First-principles data

| Crystal | Symmetry | System | Method | Remark | Result |
|---|---|---|---|---|---|
| YScInN3 | P4/nmm | neutral vacant N site (next to 1 In and 5 Y), 48-site supercell | r2SCAN+D3(BJ)-ATM | doubtful: the moment doesn't fit the electron count, so bands are partly filled on this k-mesh | net spin moment of the cell 0.556 μB; largest spin moment on one atom 0.027 μB |
| Ba2La2ZnW2O12 | R-3 | W-site Nb, 1/4 substitution | PBEsol | - | net spin moment of the cell 0.997 μB; largest spin moment on one atom 0.140 μB |
| Ta2CrSe4Te2 | P3m1 | Se-site Cl (site 4 of 4), x_Cl = 6.25% | rVV10 | doubtful: the cells may be in different spin or electronic states, so their differences needn't come from the stated change | net spin moment of the cell 0.277 μB |
| MgCuVO4 | Cmcm | Zr substituting for V, 1 in 4 | N12 | - | net spin moment of the cell 1 μB; largest spin moment on one atom 0.222 μB |
| half-Heusler TiPtGe | - | Ge-site vanadium, x_V = 25% | r2SCAN | doubtful: the moment doesn't fit the electron count, so bands are partly filled on this k-mesh | net spin moment of the cell 2.725 μB; largest spin moment on one atom 2.032 μB |
| InAlPSb | Pmm2 | neutral vacant In site (site 1 of 3), 24-site supercell | mTASK | doubtful | net spin moment of the cell 0.111 μB; largest spin moment on one atom 0.020 μB |
| Ca3InN3 | P63/m | neutral In vacancy, 28-atom cell | PBEsol+D3(BJ) | - | net spin moment of the cell 3 μB; largest spin moment on one atom 0.696 μB |
| wurtzite-stannite MgCu2SiSe4 | - | Si-site Bi, 1/4 substitution | LDA | doubtful | net spin moment of the cell 0.350 μB; largest spin moment on one atom 0.059 μB |
| Sr2GeO4 | P21/m | neutral vacant Sr site (site 1 of 2), 28-site supercell | AM05 | - | net spin moment of the cell 2 μB; largest spin moment on one atom 0.488 μB |
| Mg2FeTaO6 | R3 | Cl substituting for O (site 1 of 2), 4.17% Cl | PBEsol | not the ground state | net spin moment of the cell 19 μB; largest spin moment on one atom 3.736 μB |
| KGeF2Cl | P21/m | neutral vacant F site, 40-site supercell | PBEsol | - | net spin moment of the cell 1 μB; largest spin moment on one atom 0.113 μB |
| Sc3CoAu2 | P4/mmm | Nb substituting for Sc (13-fold site), 1 in 12 | mBEEF | doubtful | net spin moment of the cell 2.902 μB |